RPBE//rev-vdW-DF2 predicts that CH$_{3}$O* → HCHO* + H* on Ir(100) has an intrinsic activation energy of the surface step, from the adsorbed reactant of 0.61 eV.
r2SCAN+rVV10//rev-vdW-DF2 gives the reaction N2H4* → 2 NH2* on Ru(10-15) precovered with 1.2 dmpd per nm² (1.69 nm² cell, dmpd: 2,4-dimethylpentadienyl) (remark: the same calculation in rev-vdW-DF2 missed its lab check on clean surfaces' barriers) an intrinsic activation energy of the surface step, from the adsorbed reactant of 0.48 eV and a reverse activation barrier from the separately adsorbed products of 3.07 eV.
r2SCAN+rVV10//rev-vdW-DF2 predicts that the reaction SiHCl$_{3}$* → SiCl$_{3}$* + H* on Si-terminated MnP-type RhSi(011) (axes b < a < c) precovered with 7.6 Cl per nm² (1.58 nm² cell) (remark: the same calculation in rev-vdW-DF2 missed its lab check on clean surfaces' barriers; the layer rearranges into a higher form than its reference, and a lower one may exist) has an intrinsic activation energy of the surface step, from the adsorbed reactant of 0.96 eV and a transition-state level on the energy profile, with the gas-phase reactant as zero of 0.62 eV.
r2SCAN+rVV10//rev-vdW-DF2 predicts that the elementary step CH$_{3}$CH$_{2}$OH* → CH$_{2}$CH$_{2}$OH* + H* on PF$_{3}$-covered Rh(111) with 3.0 preadsorbed PF$_{3}$ per nm² (1.01 nm² cell) (remark: the same calculation in rev-vdW-DF2 missed its lab check on clean surfaces' barriers; the slab's lower magnetic state isn't used) has an intrinsic activation energy of the surface step, from the adsorbed reactant of 0.60 eV, a reverse activation barrier from the separately adsorbed products of 0.71 eV and an E$_{TS}$(covered) − E$_{TS}$(clean), both relative to the gas phase of -0.12 eV.
rev-vdW-DF2 predicts that the reaction SiBrCl2* → SiCl2* + Br* on Mo/Si-terminated tetragonal MoSi2(110) (remark: this method missed its lab check) has an intrinsic activation energy of the surface step, from the adsorbed reactant of 0.05 eV.
optB88-vdW//rev-vdW-DF2 gives the reaction Al(iPr-amd)Cl* → AlCl* + iPr-amd* on Al-terminated NiAl(100) (iPr-amd: N,N'-diisopropylacetamidinate) (remark: the same calculation in rev-vdW-DF2 missed its lab check; DFT didn't follow the whole path) an intrinsic activation energy of the surface step, from the adsorbed reactant of 1.05 eV.
r2SCAN+rVV10//rev-vdW-DF2 predicts that Hf(NH$_{3}$)Cl$_{3}$(a) → Hf(NH$_{2}$)Cl$_{3}$(a) + H(a) on HfN(100)-Hf/N (remark: the same calculation in rev-vdW-DF2 missed its lab check; the barrier may be too low, as DFT didn't follow the whole path) has an intrinsic activation energy of the surface step, from the adsorbed reactant of 0.23 eV.
rev-vdW-DF2 gives the elementary step SiI$_{2}$OC(CH$_{3}$)(CHC(CH$_{3}$)(O))* → acac* + SiI$_{2}$* over the Co/Si-terminated CoSi$_{2}$(110) slab (acac: acetylacetonate) (remark: this method missed its lab check) an intrinsic activation energy of the surface step, from the adsorbed reactant of 0.41 eV.
r2SCAN+rVV10//rev-vdW-DF2 gives the reaction Si$_{2}$Cl$_{6}$* → 2 SiCl$_{3}$* on Si-terminated Mo$_{3}$Si(110) precovered with 3.0 PF$_{3}$ per nm² (1.35 nm² cell) (remark: the same calculation in rev-vdW-DF2 missed its lab check on clean surfaces' barriers; the layer rearranges into a higher form than its reference, and a lower one may exist; only an estimate, as no saddle converged) an intrinsic activation energy of the surface step, from the adsorbed reactant of 0.99 eV.
rev-vdW-DF2 predicts that the reaction Zr(CH3O)(MeCp)2(CH3)* → Zr(CH3O)(MeCp)2* + CH3* on Al-terminated D023-ZrAl3(110) (remark: this method missed its lab check) has an intrinsic activation energy of the surface step, from the adsorbed reactant of 0.44 eV and a transition-state level on the energy profile, with the gas-phase reactant as zero of -0.87 eV.
rev-vdW-DF2 gives the reaction Si2Cl6* → SiCl2SiCl3* + Cl* on Si-terminated TaSi2(10-12) precovered with 6.5 CH3 per nm² (1.53 nm² cell) (remark: this method missed its lab check on clean surfaces' barriers; the surface itself rearranges; the barrier may be too low, as DFT didn't follow the whole path) an intrinsic activation energy of the surface step, from the adsorbed reactant of 0.66 eV and a transition-state level on the energy profile, with the gas-phase reactant as zero of 0.19 eV.
optB88-vdW//rev-vdW-DF2 predicts that the reaction AlCpCl2* → AlCl2* + (Cp)* on Al/Ru-terminated RuAl(110) (remark: the same calculation in rev-vdW-DF2 missed its lab check; an adsorbate's ring lies on the surface, and has nearly left its metal) has an intrinsic activation energy of the surface step, from the adsorbed reactant of 0.48 eV.